crystal  case  method  remark  result
gaseous C7F8  name: octafluorotoluene  ωB97M-V//ωB97X-D3(BJ)  not checked against measurements  anion vertical detachment energy 1.91 eV
O vacancy with added N near the interface of SiO2 on Si3N4  in the amorphous Si$_{3}$N$_{4}$, 0.2 Å away from interface 1  HISS  one site in one model; the defect moves or rebonds away from this site; not checked against measurements  binding energy (positive if bound) relative to a free N atom (charge +1 before and after) 5.55 eV; binding energy (positive if bound) relative to a free N atom (Fermi level at the VBM of amorphous Si3N4) 4.78 eV